We ran PBEsol on cubic ScZrRuFe (F-43m, cubic) (remark: without LO-TO splitting) and found that its top zone-centre optical mode is 262 cm^-1.